DFT results

1. Cd4ZnSeTe4 (Cm): PET-MAD-S 1.6 (machine-learned potential) (remark: without LO-TO splitting) maximum zone-center phonon frequency (no LO-TO splitting) 198 1/cm